Computed values

PBEsol on r2SCAN+rVV10 geometries run on slab model of the orthorhombic Pca21 HfO2 (001) surface (free-standing, 6 cation layers), polar axis c, 1×2 cell, with 2 × (OH⁻ added on the positive face and H⁺ added on the negative face), doped with 1 Nb for Hf and 1 N for O per 52 Å² cell, dopants in the outermost cation layer at the polarization's positive face (remark: the same calculation in r2SCAN+rVV10 missed its lab check; includes a lasting rearrangement of the host) finished: segregation energy from the film's middle (negative if favorable) = -1.101 eV per Nb